Computed values

| formula | case | method | remark | result |
|---|---|---|---|---|
| the aqueous cleavage of the Si-C bond of SiF3-CH2NH2 (a cluster model of a low-k film, as made or after a plasma) by F⁻ | 3 further explicit waters, etchant at 1 mol/L, associative path | LC-ωPBE-D3(BJ)/SMD//B3LYP-D4 | this method missed its lab check; the change with temperature is unreliable | log10 of the pseudo-first-order Eyring rate constant per bond in s⁻¹ at 80 °C and 1 mol/L etchant -6.1 |
| (111)-oriented silicon in which every top surface atom carries one H atom | etch step H2O2(g) → H2O (near the surface, with no covalent bond to it) + O (on a further Si), with the surface's Si-Si parted, and Si-H formed (the first reaction of H2O2 near the Si-Si back bond of (*Si)3Si(OH)), computational cell spanning 1.15 nm² in the surface plane | transition-state theory on RPBE//r2SCAN+rVV10 | r2SCAN+rVV10 missed its lab check on barriers; another bond may react more easily | log₁₀[r(1 Torr, 25 °C)/s⁻¹] for reaction from the gas phase (r per free site) -10.3; log₁₀[r(1 Torr, 250 °C)/s⁻¹] for reaction from the gas phase (r per free site) -5.2; log₁₀[r(1 Torr, 600 °C)/s⁻¹] for reaction from the gas phase (r per free site) -2.2 |